Calculated properties

- the reaction Ru(CH3)Cp(CO)2* + O* → Ru(cyclo[CCHCHCHCH])(CH3)(CO)2* + OH* on Ru(0001) precovered with 10.1 O per nm², 1.59 nm² cell: r²SCAN+rVV10//rev-vdW-DF2 (remark: the same calculation in rev-vdW-DF2 missed its lab check on clean surfaces' barriers; the clean surface's cell may differ in width; it binds differently on the clean surface) E$_{TS}$(covered) − E$_{TS}$(clean), both relative to the gas phase 2.75 eV